Calculated properties

Within DFT-r2SCAN, Ag3MgY2 (space group P-3m1, no. 164) is found to have a density of 6.57 g cm⁻³, a formation energy with respect to competing phases of 14 meV/atom, an E_coh of 3.39 eV per atom and a DOS at E_F of 0.61 per eV per atom.
Within r2SCAN+rVV10, BiAgPd3 (space group P2_1/m, no. 11) is found to have a magnetization M of 0.0 μ_B/atom.
Within Meep, on r2SCAN, pyrite-type NiAs2 is found to have an ER of the wire-grid polarizer (WGP) at 193 nm of 13.6 dB and a wire-grid transmittance T at λ = 193 nm of 27 %.
Within r2SCAN+rVV10, MgBaTe2 (space group Pnma, no. 62) is found to have an incompressibility of 34 GPa.